First-principles data

compound & symmetry & functional & net magnetic moment μ [μB per atom] \\
\hline
O4 Ti1 V1 & #65 & WC & 0.17 \\